CdAl4Sb4S (Cm, #8) (gap: own, wavelength: 633, pitch: 285, height: 316) was studied in Meep, on r2SCAN+rVV10, where its zone efficiency of a planar lens at 633 nm equals 36.4 %.